DFT results

Q: What does r2SCAN+rVV10 give for a shorted capacitor of polar (Pca21) Hf0.5Zr0.5O2 (001) between Nb-ended NbN(111) electrodes (8 cation planes thick, ordered alloy, rock-salt NbN strained to fit the film, abrupt single-domain model, polarization counted from cubic fluorite, polarized from bottom to top, with one O moved from the film's outermost layer into the electrode at the bottom interface, one per 79 Å², neutral cell) (remark: not checked against measurements; an electrode reconstructed; the defect may be spread over several sites)?
A: The distance from the removed atom's site to the nearest zirconium after ionic relaxation is 2.26 Å, the distance from the removed atom's site to the nearest oxygen after ionic relaxation is 2.48 Å, the distance from the removed atom's site to the nearest niobium after ionic relaxation is 2.12 Å, the distance from the removed atom's site to the nearest nitrogen after ionic relaxation is 2.58 Å, the distance from the removed atom's site to the nearest hafnium after ionic relaxation is 2.62 Å and the distance from the moved O to the nearest Nb after relaxation is 2.23 Å.

Q: What does r2SCAN+rVV10 give for (001)-oriented polar orthorhombic ZrO2 (space group Pca2_1) between short-circuited (110)-oriented tungsten electrodes (8 cation planes thick, bcc W strained to fit the film, abrupt single-domain model, polarization counted from cubic fluorite, polarized from bottom to top, with one O moved from the film's outermost layer into the electrode at the bottom interface, one per 80 Å², neutral cell) (remark: not checked against measurements)?
A: The distance from the removed atom's site to the nearest zirconium after ionic relaxation is 2.32 Å, the distance from the removed atom's site to the nearest tungsten after ionic relaxation is 1.88 Å, the distance from the removed atom's site to the nearest oxygen after ionic relaxation is 2.62 Å, the distance from the moved O to the nearest W after relaxation is 2.05 Å and the distance from the moved O to the nearest O (after relaxation) is 2.46 Å.